{"compound": "LiBiI4", "space_group": "Imma", "system": "-1% isotropic strain within the (001) plane", "method": "GGA-PBE", "remark": "doubtful", "hole mass (harmonic mean over directions) [m_e]": 1.405}
{"compound": "GeSiC2", "space_group": "P3m1", "method": "GGA-PBEsol", "energy of formation [eV per atom]": 0.06}
{"compound": "Li4NH", "space_group": "I41/a", "system": "+2% biaxial strain in the (100) plane", "method": "PBE0@PBE", "computed smallest direct gap [eV]": 3.995}
{"compound": "MoH", "space_group": "P4_2/mmc", "method": "LDA", "density of states within about 0.2 eV of the Fermi level [states/eV per atom]": 0.533, "mean Fermi velocity [10⁵ m/s]": 5.161}
{"compound": "FeCoB2", "space_group": "I-4m2", "method": "AM05", "remark": "doubtful: it includes the strain energy of another functional's geometry", "energy of formation [eV per atom]": -0.47}
{"compound": "Na2O (disodium oxide)", "space_group": "Pnma", "method": "HSEsol", "computed smallest direct gap [eV]": 3.141}
{"compound": "TaW3S8", "space_group": "Pmm2", "system": "P = 8 GPa", "method": "rSCAN", "density of states within about 0.4 eV of the Fermi level [states/eV per atom]": 0.200}
{"compound": "HfSnS2Se2", "space_group": "P3m1", "system": "-1.5% uniaxial strain along [11-20]", "method": "rVV10", "lowest optical phonon at the zone centre (negative if imaginary) [cm⁻¹]": 18.56}
{"compound": "Si3C5", "space_group": "P-43m", "system": "-2.25% isotropic strain within the (001) plane", "method": "Tersoff (force field)", "lowest optical phonon at the zone centre (negative if imaginary) [cm⁻¹]": 723.8}
{"compound": "WMo3N4", "space_group": "P2/m", "system": "uniaxial strain ∥ [010]: +1%", "method": "GGA-PBE", "density of states within about 0.2 eV of the Fermi level [states/eV per atom]": 0.442, "energy relative to the unstrained cell [meV/atom]": 1.428, "uniaxial stress, positive in tension [GPa]": 4.692}
{"compound": "YIn2Ga9N12", "space_group": "P1", "method": "GGA-PBE", "longest distance from In to its first shell of neighbours [Å]": 2.194}
{"compound": "CdZnGe2O6", "space_group": "R3", "method": "GGA-PBEsol", "shear modulus (Hill average) [GPa]": 51.57, "Young's modulus (Hill average) [GPa]": 139.4, "elastic constant C11 [GPa]": 322.5, "elastic constant C12 [GPa]": 146.6, "elastic constant C13 [GPa]": 82.36}